Calculated properties

Crystal, Space group, Functional, Remark, Result
Ca1 Cd2 Cs2 Se4, C2/m, DFT-HSE06, -, calculated Eg (direct) 2.52 eV; calculated band gap including spin-orbit coupling 2.44 eV
Ga1 H6 Na3, Cmc2_1, DFT-HSE06, -, calculated Eg (direct) 3.59 eV; calculated band gap including spin-orbit coupling 3.52 eV
TeSe2, C2, r²SCAN+rVV10, -, calculated Eg (direct) 0.84 eV
FrCo(SO4)2, P-1, r²SCAN+U, -, calculated Eg (direct) 1.43 eV; calculated band gap including spin-orbit coupling 1.41 eV
Ag1 Ba1 Cl1 Te1, P4/nmm, DFT-HSE06, -, calculated Eg (direct) 2.18 eV; calculated band gap including spin-orbit coupling 1.94 eV; calculated direct band gap with SOC 1.94 eV
Mn1 P3 Si3, P2_1, DFT-HSE06, -, calculated Eg (direct) 0.82 eV
Bi1 O8 Rb1 Se2, R-3, DFT-HSE06, -, calculated Eg (direct) 4.88 eV; calculated band gap including spin-orbit coupling 4.27 eV; calculated direct band gap with SOC 4.35 eV
Cs1 Na2 O4 Tc1, I-42m, DFT-HSE06, -, calculated Eg (direct) 2.94 eV
Ba3Lu2WO9, P-3m1, DFT-HSE06, -, calculated Eg (direct) 3.84 eV; calculated band gap including spin-orbit coupling 3.71 eV; calculated direct band gap with SOC 3.71 eV
Ho1 K1 O12 P4, C2/c, DFT-HSE06, 4f levels left out, calculated Eg (direct) 7.47 eV
K3 Mg2 Na1 Sn2, Pm, DFT-HSE06, -, calculated Eg (direct) 0.60 eV; calculated band gap including spin-orbit coupling 0.32 eV; calculated direct band gap with SOC 0.57 eV
Bi2 Cl7 Na1, P-1, DFT-HSE06, -, calculated Eg (direct) 4.51 eV; calculated band gap including spin-orbit coupling 3.47 eV; calculated direct band gap with SOC 3.66 eV
Al1 Co1 Mn1 Ta1, F-43m, DFT-r2SCAN, -, calculated Eg (direct) 0.55 eV; calculated band gap including spin-orbit coupling 0.42 eV
La3Al5O12 garnet, -, DFT-HSE06, -, calculated Eg (direct) 5.20 eV; calculated band gap including spin-orbit coupling 5.20 eV
I1 Se1 Tb1, Pmmn, DFT-HSE06, 4f levels left out, calculated Eg (direct) 3.00 eV; calculated band gap including spin-orbit coupling 2.79 eV; calculated direct band gap with SOC 2.79 eV
O9 Rb2 Si3 U1, P6_3/m, r²SCAN+U, -, calculated Eg (direct) 2.18 eV; calculated band gap including spin-orbit coupling 1.82 eV
Ni1 O6 Ru1 Sr1, C2, DFT-HSE06, -, calculated Eg (direct) 1.44 eV
C12H14O2S, P-1, r²SCAN+rVV10, -, calculated Eg (direct) 3.74 eV
C4H12Cl4FeN, Pma2, DFT-HSE06, -, calculated Eg (direct) 3.82 eV
LaGaTe2, R-3m, r²SCAN+rVV10, -, calculated Eg (direct) 1.59 eV; calculated band gap including spin-orbit coupling 0.54 eV
Co1 K2 Np1 O6, I4/mmm, r²SCAN+U, -, calculated Eg (direct) 1.01 eV; calculated band gap including spin-orbit coupling 0.81 eV
Cs1 La1 O8 S2, P-3, DFT-HSE06, -, calculated Eg (direct) 7.28 eV; calculated band gap including spin-orbit coupling 7.20 eV
Al1 Ba2 O6 Os1, Fm-3m, DFT-HSE06, -, calculated Eg (direct) 2.15 eV
K2LiNp2S6, C2/m, r²SCAN+rVV10, -, calculated Eg (direct) 0.62 eV; calculated band gap including spin-orbit coupling 0.62 eV